Simulation summary

crystal & symmetry & system & theory & average volume per atom [Å³ per atom] \\
\hline
B5N3As2 & #8 & under biaxial strain of -2% in the (001) plane & GFN1-xTB (tight binding) & 8 \\
ScLuLi4K2Sb4 & #12 & - & HSE & 26 \\